Calculations on Sr2InTaO6 [#146] with r²SCAN yield a modulus of rigidity (G) of 48.3 GPa and an E of 128 GPa.
Calculations on U3WO9(OH)3 [R3] with r²SCAN+U yield a modulus of rigidity (G) of 39.9 GPa and an E of 99.4 GPa.
With r²SCAN, we obtain for EuRhAs [#109] a modulus of rigidity (G) of 32 GPa and an E of 87 GPa.
Calculations on Th2(CN2)N2 [#2] (no spin) with r²SCAN yield a modulus of rigidity (G) of 49 GPa and an E of 130 GPa.